Calculated properties

* α-Al2O3, gallium–lanthanum complex (Ga_{Al}–La_{Al}), charge +2, spin 1, about C1 symmetry, nucleus: O with 3 Al at 1.86 to 1.95 Å, 1 O at 2.11 Å and 1 La at 2.23 Å, 5.31 Å from the atom with the most spin: hybrid DFT (HSE06) net p-electron spin within the atom's projector augmented-wave sphere 0.292 electrons
* m-ZrO2, nickel atom occupying a zirconium lattice site, charge -1, spin 1/2, about C1 symmetry, nucleus: O with 2 Zr at 2.01 to 2.09 Å and 1 Ni at 2.18 Å, 2.18 Å from the atom with the most spin: hybrid DFT (HSE06) net p-electron spin within the atom's projector augmented-wave sphere 0.054 electrons
* m-HfO2, aluminum–copper complex (Al_{Hf}–Cu_{i}), charge +3, spin 1/2, about C1 symmetry, nucleus: O with 1 Al at 2.03 Å, 3 Hf at 2.22 to 2.70 Å and 1 Cu at 2.36 Å, 2.47 Å from the atom with the most spin: hybrid DFT (HSE06) net p-electron spin within the atom's projector augmented-wave sphere 0.086 electrons
* wurtzite AlN (space group P63mc), manganese atom occupying an aluminum lattice site, charge +2, spin 1, about C3v symmetry, nucleus: N with 1 Mn at 1.80 Å and 3 Al at 1.98 to 2.00 Å, 1.8 Å from the atom with the most spin, mean of 3 alike: hybrid DFT (HSE06) net p-electron spin within the atom's projector augmented-wave sphere -0.056 electrons